First-principles data

a-SiO₂ slab with 4.1 surface OH per nm², H2 adsorbed on a full inhibitor layer of butylphosphonic acid (bound by BuPO3H2 + OH* → PC4H10O3* + H2O; 3.4 per nm²), 1.45 nm² periodic slab model
functional: transition-state theory on optB88-vdW//r2SCAN+rVV10
remark: r2SCAN+rVV10 missed its lab check on layers' densities and losses; one patch of a glass that a learned potential made; the slab has a lower form
log10 of the rate constant of molecular desorption in s⁻¹ (150 °C): 12.2
log10 of the rate constant of molecular desorption in s⁻¹ (250 °C): 12.4
log10 of the rate constant of molecular desorption in s⁻¹ (350 °C): 12.6
log10 of the rate constant of molecular desorption in s⁻¹ (450 °C): 12.6

clean Si(001)-2×1, with its top two layers of Ge, reaction SiH2Cl2(g) → SiH2Cl* + Cl* (dissociative adsorption; the two halves go to facing atoms of two dimer rows) at whichever two nearby dimer atoms give the lowest path (bare Ge and bare Ge), 2.36 nm² cell
functional: r2SCAN+rVV10
remark: not checked against measurements
adsorption energy before reaction (negative if bound): -0.46 eV
reaction energy (from the separated reactants to the product): -1.12 eV